In2Ga2PNAs2 (Pm); AM05; volume: 21.3 Å³ per atom
TiVMo2O6 (R3); GAM; density of states within about 0.2 eV of the Fermi level: 0.679 states/eV per atom; spin polarisation near the Fermi level: -1.30 %; largest spin moment on one atom: 1.564 μB